Computed values

Q: What does LAK on r²SCAN geometries give for an O atom (neighbours Ga at 1.78 Å (which has 4 O), Ga at 1.79 Å (4 O); 3.26 Å from the defect) at an O vacancy (charge 0; the missing O was bonded to 1 In and 2 Ga; nearest metals Ga at 1.4 Å, In at 2.0 Å, Ga at 2.7 Å, Ga at 2.9 Å and Ga at 3.3 Å) in amorphous In-Ga mixed oxide with a molar In-to-Ga ratio of 1:5 (remark: such values missed their lab check; a learned potential made the glass)?
A: The electric quadrupole coupling constant C_Q of the O-17 nucleus is 4.92 MHz and the EFG asymmetry parameter η is 0.69.

Task: estimate the HSE06 on r²SCAN geometries result for an O atom (bonded to 3 Ga; 3.70 Å from the defect) at interstitial H (charge -1; as a hydroxyl; nearest metals Ga at 2.5 Å, Ga at 2.7 Å, In at 2.7 Å, In at 2.7 Å and Zn at 2.8 Å) in a-InGaZnO (In:Ga:Zn = 1:4:1) (remark: such values missed their lab check; a learned potential made the glass; metals trap two of the electrons, and in HSE06 such forms are almost never as stable as charge +1; includes a lasting rearrangement of the glass).
Answer: electric quadrupole coupling constant C_Q of the O-17 nucleus 5.71 MHz